DFT results

Q: What does r2SCAN+rVV10 on rev-vdW-DF2 geometries give for an ordered monolayer of the thiol C11H24S (R-SH → RS* + ½ H2, R = undecyl) on clean W(110) (remark: not checked against measurements; a small difference, which magnifies errors)?
A: The ΔE_rxn per additional molecule for a coverage change from 3.54 to 4.04 nm⁻² (exothermic if negative) is -2.8 eV and the ΔE_rxn per additional molecule for a coverage change from 4.04 to 4.72 nm⁻² (exothermic if negative) is -3.4 eV.

Task: estimate the LAK + Landauer transport result for the asymmetric 96° grain boundary (1 -13 4)/(-1 5 5) in C49 ZrSi2 (remark: the same calculation in r2SCAN missed its lab check on pure metals' clean boundaries).
Answer: specific resistance 3.32 fΩ m², average probability that an electron coming from the (1 -13 4) grain is reflected 50.5 %, average probability that an electron coming from the (-1 5 5) grain is reflected 55.8 % and Landauer conductance per unit cross-sectional area 0.1599 ×10¹⁵ S/m²